crystal; system; method; remark; energy relative to 0.875 rock-salt MgO + 0.125 rock-salt BaO [meV per formula unit]
MgO in the rock-salt structure with Ba occupying 2 of the 16 Mg sites in the cell; single SQS, relaxed to zero stress; HSE06 on r2SCAN+rVV10 geometries; "not checked against measurements; the rock-salt cell is partly reconstructed"; 416.0